First-principles data

compound, case, theory, remark, energy of the unreacted molecule adjacent to the bond vs. the isolated molecule and guest-free glass [eV]
bond-switch-generated a-SiO2 of normal density, "reaction Si-O + HCl → Si-Cl + H-O of one molecule with one Si-O bond, for one representative 1.62 Å Si–O bond, attacked Si coordinated by 4 O, leaving O by 2 Si, Si–O–Si angle 127°", PBE0-D3(BJ) on r²SCAN+rVV10 geometries, not checked against measurements; the glass is a bond-switching model, -0.30
HfSiO4 with an amorphous structure, "reaction Hf-O + CH3OH → Hf-OCH3 + H-O of one molecule with one Hf-O bond, single site chosen for low TS energy, bond length: 1.98 Å, attacked Hf coordination: 6 O, leaving O coordination: 1 Si + 1 Hf, bond angle at that O: 142°", PBE0-D3(BJ) on r²SCAN+rVV10 geometries, not checked against measurements; a learned potential made the glass; other bonds change too; the search is unsure in glasses with a metal, -0.82
Hf2Si2O5N2 with an amorphous structure, "reaction Hf-N + H2 → Hf-H + H-N of one molecule with one Hf-N bond, single bond of length 2.05 Å chosen for a low saddle-point energy, nearest neighbours 4 O and 1 N for the attacked Hf, 1 Si and 2 Hf for the leaving N, angles to the bond at the latter 99° and 122°", PBE0-D3(BJ) on r²SCAN+rVV10 geometries, not checked against measurements; a learned potential made the glass; the search is unsure in glasses with a metal, 0.35
a-SiO_x with x = 1.5 (simulation cell: Si44O66), "reaction Si-O + H2 → Si-H + H-O of one molecule with one Si-O bond, single typical bond, r = 1.62 Å, nearest neighbors 3 O + 1 Si for the attacked Si and 2 Si for the leaving O, θ(Si–O–Si) = 148°", r²SCAN+rVV10, not checked against measurements; the glass is a bond-switching model, -0.05
"SiN:H (Si-rich, amorphous, H content 13 at.%, model Si52N56H16)", "reaction Si-H + NH3 → Si-NH2 + H2 of one molecule with one Si-H bond, at one 1.48 Å bond picked as typical, with the attacked Si bonded to H at 1.48, N at 1.75, N at 1.77 and Si at 2.41 Å, and the leaving H to 1 Si", r²SCAN+rVV10, not checked against measurements; the glass is a bond-switching model; other bonds change too, -0.59
Si28B6P4O75 model of BPSG with three B and two P for every 14 Si, "reaction Si-O + CH3OH → Si-OCH3 + H-O of one molecule with one Si-O bond, for one representative 1.6 Å Si–O bond, attacked Si coordinated by 4 O, leaving O by 2 Si, Si–O–Si angle 138°", PBE0-D3(BJ) on r²SCAN+rVV10 geometries, not checked against measurements; the glass is a bond-switching model, 0.24
OSG network (SiCOH) of composition Si22C22O33H66 with as many CH3 groups as silicon atoms, "reaction Si-CH3 + CH3OH → Si-OCH3 + CH4 of one molecule with one Si-CH3 bond, single typical site: bond length 1.84 Å, Si under attack with 3 O and 1 C neighbors, departing C with 3 H and 1 Si neighbors and angles to the bond of 110°, 111° and 113°", rev-vdW-DF2 on r²SCAN+rVV10 geometries, not checked against measurements; the glass is a bond-switching model, -0.13
hydrogenated amorphous carbon (a-C:H) with 36% H (modelled as C96H54), "reaction C=C + NH3 → C(NH2)-CH of one molecule with one C=C bond, at one 1.35 Å bond picked as typical, with the attacked C bonded to 3 C, and the double bond's other C to 1 H and 2 C at angles of 120° and 124° to the bond", PBE0-D3(BJ) on r²SCAN+rVV10 geometries, not checked against measurements; the glass is a bond-switching model, -0.41